Crystal  Symmetry  System  Method  Result
(100)-oriented BF$_{4}$Rb surface  Pnma  outermost layer Rb, subsurface F  r²SCAN  E − E$_{VBM}$ of occupied surface states 0.28 eV; direction-averaged surface stress (tensile positive) 0.0 N/m
(10$\bar{1}$0)-oriented Ba$_{6}$O$_{17}$Ti$_{4}$Y$_{2}$ surface  P6$_{3}$/mmc  outermost layer 2 O (out of Ba$_{4}$Ti$_{4}$O$_{6}$), subsurface 2 O, Ba$_{4}$Ti$_{4}$O$_{4}$ (out of Ba$_{4}$Ti$_{4}$O$_{6}$) and 8 O  r²SCAN  E − E$_{VBM}$ of occupied surface states 1.22 eV; lowest empty surface level below the bottom of the conduction band 1.17 eV; direction-averaged surface stress (tensile positive) 0.5 N/m
(101)-oriented Hf$_{3}$Ni$_{4}$Sb$_{4}$ surface  I$\bar{4}$2m  outermost layer half a layer of Sb, subsurface Ni  r²SCAN  E − E$_{VBM}$ of occupied surface states 0.35 eV; lowest empty surface level below the bottom of the conduction band 0.26 eV; direction-averaged surface stress (tensile positive) 1.3 N/m
(001)-oriented T-O$_{4}$TaY surface  I4$_{1}$/a  outermost layer 2 O, subsurface YTa  r²SCAN  E − E$_{VBM}$ of occupied surface states 0.29 eV; direction-averaged surface stress (tensile positive) 1.9 N/m
(001)-oriented ClCuHgS surface  Pmma  outermost layer Cl, subsurface Cu$_{2}$Hg  r²SCAN+rVV10  E − E$_{VBM}$ of occupied surface states 0.27 eV; direction-averaged surface stress (tensile positive) 0.5 N/m
(01$\bar{1}$5)-oriented Mn$_{2}$O$_{8}$Sr$_{3}$ surface  R$\bar{3}$m  outermost layer O, subsurface 2 O  r²SCAN+U  E − E$_{VBM}$ of occupied surface states 0.21 eV; direction-averaged surface stress (tensile positive) 1.1 N/m
(100)-oriented BiGa$_{2}$S$_{4}$ surface  P4/nnc  outermost layer 2 S, subsurface BiGa$_{2}$  r²SCAN  E − E$_{VBM}$ of occupied surface states 0.28 eV; lowest empty surface level below the bottom of the conduction band 0.46 eV; direction-averaged surface stress (tensile positive) 0.1 N/m
(110)-oriented Bi$_{6}$Cr$_{2}$O$_{15}$ surface  Ccc2  outermost layer O, subsurface Cr, O, O, O, Bi, O and Bi  r²SCAN  E − E$_{VBM}$ of occupied surface states 0.35 eV; direction-averaged surface stress (tensile positive) 0.1 N/m
(012)-oriented BrHK$_{2}$O surface  P2$_{1}$/m  outermost layer H (out of KHBr), subsurface O, K, KBr (out of KHBr) and KHBr  r²SCAN  E − E$_{VBM}$ of occupied surface states 0.43 eV; direction-averaged surface stress (tensile positive) 0.2 N/m
(110)-oriented Bi$_{2}$MoO$_{6}$ surface  Cmce  outermost layer O, subsurface Bi, O and MoO$_{2}$  r²SCAN  E − E$_{VBM}$ of occupied surface states 0.24 eV; direction-averaged surface stress (tensile positive) -1.2 N/m
(10$\bar{1}$7)-oriented alpha-B$_{2}$BaO$_{4}$ surface  -  outermost layer O, subsurface O (out of BO), B, BaO$_{2}$, B (out of BO) and 2 O  r²SCAN  E − E$_{VBM}$ of occupied surface states 1.10 eV; direction-averaged surface stress (tensile positive) 0.2 N/m
Mg3Nb2O8  C2/m  (110) surface, ending in half a plane of Mg over O, O, Mg and Nb  r²SCAN  E − E$_{VBM}$ of occupied surface states 0.11 eV; lowest empty surface level below the bottom of the conduction band 0.64 eV; direction-averaged surface stress (tensile positive) -0.2 N/m
(01$\bar{1}$2)-oriented B$_{2}$CrGaO$_{6}$ surface  R$\bar{3}$  outermost layer half a layer of O, subsurface half a layer of B$_{2}$O$_{2}$, half a layer of O and GaCr  r²SCAN+U  E − E$_{VBM}$ of occupied surface states 0.82 eV; lowest empty surface level below the bottom of the conduction band 0.10 eV; direction-averaged surface stress (tensile positive) 2.0 N/m
(100)-oriented BaO$_{8}$V$_{3}$ surface  P2$_{1}$/m  outermost layer 2 O, subsurface O  r²SCAN+U  E − E$_{VBM}$ of occupied surface states 0.61 eV; direction-averaged surface stress (tensile positive) 0.2 N/m
Y2Si2O7  P21/m  (001) surface, ending in 2 O over Si  r²SCAN  E − E$_{VBM}$ of occupied surface states 0.91 eV; lowest empty surface level below the bottom of the conduction band 0.21 eV; direction-averaged surface stress (tensile positive) 1.2 N/m
(110)-oriented Bi$_{12}$O$_{20}$Sn surface  I23  outermost layer half a layer of Bi, subsurface 3 O  r²SCAN  E − E$_{VBM}$ of occupied surface states 0.19 eV; direction-averaged surface stress (tensile positive) -0.1 N/m